Simulation summary

Q: What does VASP (PBEsol) give for GaSb, doped with 10^18.5 cm⁻³ Zn, grown at 700 °C with anion share 0?
A: The log10 of the holes per cm³ is 19.74, the acceptor level is 0.0105 eV and the supersaturation is -0.660 eV.

Task: estimate the r²SCAN result for BiSF in I4/m.
Answer: calculated band gap 2.18 eV

Task: estimate the r2SCAN+rVV10 result for Cs₃ZnCl₅ in I4/mcm.
Answer: density 3.58 g/cm³, energy above competing phases -2 meV/atom and cohesive energy 3.29 eV/atom

Task: estimate the r²SCAN result for Al$_{12}$PbO$_{19}$ in P6$_{3}$/mmc.
Answer: density 4.69 g/cm³, energy above competing phases 5 meV/atom and cohesive energy 6.30 eV/atom
When it is measured, the density is 4590 kg/m³.

Q: What does r2SCAN+rVV10 give for NbLiTe$_{2}$ in P6$_{3}$/mmc?
A: The calculated band gap is 0.61 eV.

Task: estimate the r2SCAN+D4 result for PtTe$_{4}$ in C2/m.
Answer: density 7.51 g/cm³, energy above competing phases 148 meV/atom and states at Fermi level 0.39 per eV per atom

Task: estimate the r2SCAN+rVV10 result for ReSbO$_{6}$ in R-3.
Answer: volume 11.8 Å³ per atom

Task: estimate the r2SCAN+rVV10 result for ZnBaBr$_{4}$ in Pbcn.
Answer: formation energy -1.77 eV per atom

Task: estimate the HSE06 result for Mg$_{2}$GeSe$_{4}$ in I-4.
Answer: calculated band gap 2.61 eV
As measured, Mg2GeSe4 (orthorhombic, Pnma) has a band gap of 2.02 eV (single crystal).

Task: estimate the PET-MAD corrected by r2SCAN, by classical dynamics result for Bi2ClF5 in Immm (remark: an upper limit).
Answer: log10 of F's tracer diffusion coefficient (or its upper limit) at 800 K in the perfect crystal, in dynamics under a potential corrected by DFT -7.25 cm²/s and log ionic conductivity of F (or its upper limit) at 800 K in the perfect crystal -2.32 log₁₀ of S/cm

Q: What does our DFT code (r2SCAN) give for CdTe with 50% ZnTe, doped with 10^17.25 cm⁻³ Cu, grown at 800 °C with anion share 0.85?
A: The log10 of the holes per cm³ is 18.52, the log10 of the compensating charge per cm³ is 12.59, the log10 of the solubility per cm³ is 20.42 and the supersaturation is -1.08 eV.

Q: What does r2SCAN+rVV10 give for olivine-type SnMg$_{2}$Se$_{4}$?
A: The net magnetic moment is 0.00 μB per atom.